Computed values

formula & space group & system & functional & remark & d_min(P–N) at the defect [angstrom] & mean separation of the defect's carbon atom from 2 neighbouring nitrogen atoms [angstrom] \\
\hline
β-Si3N4 & P63/m & C on Si's site next to P on Si's site, charge -3, C1 symmetry & RPBE at r2SCAN's lattice & the defect has a further local mode, which wasn't calculated; further local modes may be missing & 1.540 & 1.515 \\